Simulation summary

Task: estimate the r²SCAN with HSE06 band edges result for a ruthenium-on-silicon substitution in sinoite (Si2ON2).
Answer: unpaired electrons (charge +1) 1, unpaired electrons (charge 0) 0.00, unpaired electrons (charge -1) 1, unpaired electrons (charge -3) 1 and unpaired electrons (charge -4) 2